S-for-Al substitution at the Σ5 (210)[001] symmetric tilt grain boundary in RuAl of CsCl type (one solute atom per 1.19 nm²) was studied in DFT (r2SCAN) (remark: not checked against measurements; the host has moments that may be an artifact), where its Δ(2γ_int) per solute atom in the Rice-Wang model, solute in the as-cleaved position (negative = embrittling) equals -0.80 eV, its ΔW<sub>sep</sub> (solute at its as-cleaved surface site) equals -0.11 J/m^2 and its E<sub>seg</sub>^FS (substitutional in bulk RuAl → as-cleaved surface site, negative = bound) equals -1.83 eV.
Within LAK on r2SCAN geometries, 4H-SiC:Ga (P63mc, 1.56% of C sites, [Ga] = 7.6×10²⁰ cm⁻³) (periodic array of neutral dopants, site beside 4 Si (hexagonal), at the undoped r2SCAN lattice, site symmetry 3m, no spin-orbit coupling) (remark: not checked against measurements; another form is close in energy, and other methods may prefer it) is found to have a band velocity relative to the undoped band's (corrected for the array's band folding, valence band, at the level that one hole per dopant would reach) of 0.92, a Bloch character retained by the unfolded valence band at the energy to which one hole per dopant would empty it of 79 %, a share of the band on Ga (valence band, at the level that one hole per dopant would reach) of 0.6 % and a share of the band on the replaced atom before doping (valence band, at the level that one hole per dopant would reach) of 1.2 %.
Within HSE06 (partly with r2SCAN force constants) + T-matrix and Boltzmann transport, the Ga<sub>Al</sub> defect in corundum (aluminum oxide) (neutral, 1e20 defects/cm³, averaged over directions) (remark: the same calculation in r2SCAN missed its lab check) is found to have a suppression of the phonon thermal conductivity at 300 K of 14 % and a 1/κ<sub>defective</sub> − 1/κ<sub>pristine</sub> at 300 K of 4.4 m K/kW.
the reaction Al(CH3)3* → Al(CH3)2* + CH3* on Al/Ni-terminated NiAl(110) precovered with 1.2 acac per nm² (1.64 nm² cell, acac: acetylacetonate) was studied in RPBE//rev-vdW-DF2 (remark: the reactant is unbound in this method, so this means little), where its barrier height from the adsorbed reactant to the transition state equals 0.10 eV.
the 3-cation-layer brookite TiO<sub>2</sub>(111) slab in vacuum (indexed on a 9.2 × 5.4 × 5.1 Å cell, bare) was studied in one-shot HSE06 on r2SCAN+rVV10 orbitals and geometries (remark: not checked against measurements; the k-mesh can miss a band edge), where its ionisation energy (mean of both faces) equals 8.30 eV.
Within DFT (r2SCAN), an O atom (bonded to 3 In and 1 Ga; 2.77 Å from the defect) at an O vacancy holding one H (charge -1; as H on metal; the missing O was bonded to 1 In and 2 Ga; nearest metals Ga at 1.7 Å, Ga at 1.9 Å, In at 2.0 Å, In at 3.2 Å and Ga at 3.2 Å) in amorphous In-Ga oxide (In:Ga = 3:1) (remark: not checked against measurements; a learned potential made the glass; it may ionize in a larger cell; metals trap two of the electrons, and in HSE06 such forms are almost never as stable as charge +1; without the cell's charged background, about 0.2 eV higher per unit of positive charge; with the core hole its sign may differ) is found to have an initial-state O 1s binding energy relative to the average for oxygen in the defect-free film of -0.33 eV and a defect-induced initial-state shift in the O 1s binding energy of the same atom of -0.07 eV.
Within transition-state theory on ωB97M-V//PBE0-D3(BJ) with Lindemann falloff, the gas-phase reaction Al(N(CH3)2)2(hfac) → AlH(N(CH3)2)(hfac) + CH3NCH2 (hfac: hexafluoroacetylacetonate) (remark: this method missed its lab check on main-group rates) is found to have a log10(k/s⁻¹) at 300 °C and 100 Pa N<sub>2</sub> of -7.3.
(001)-oriented polar orthorhombic Hf<sub>0.5</sub>Zr<sub>0.5</sub>O<sub>2</sub> (space group Pca2_1) between short-circuited (110)-oriented iridium electrodes (8 cation planes thick, ordered alloy, fcc Ir strained to fit the film, abrupt single-domain model, polarization counted from cubic fluorite, polarized from bottom to top, with one O vacancy in the outermost layer at the bottom interface, one per 79 Å², neutral cell) was studied in r2SCAN+rVV10 (remark: not checked against measurements), where its distance between the vacant site and its nearest Zr neighbour in the relaxed structure equals 2.27 Å, its distance between the vacant site and its nearest O neighbour in the relaxed structure equals 2.44 Å, its distance between the vacant site and its nearest Ir neighbour in the relaxed structure equals 2.15 Å and its distance between the vacant site and its nearest Hf neighbour in the relaxed structure equals 2.28 Å.